DFT results

crystal & symmetry & functional & remark & volume [Å³/atom] \\
\hline
Bi$_{4}$SeS$_{3}$I$_{4}$ & Pm, no. 6 & AM05 & doubtful: it relaxed to a cell whose proportions differ from the given one's by over 8% & 34.1 \\
ordered Al$_{0.25}$Ga$_{0.75}$As & Cm, no. 8 & MACE-MPA-0 (machine-learned potential) & - & 23.6 \\
HfPtS2Se2 & Pm & rev-vdW-DF2 & - & 21.6 \\
zincblende Si$_{0.5}$Ge$_{0.5}$ & F-43m, no. 216 & PET-OMat-S (machine-learned potential) & - & 22.0 \\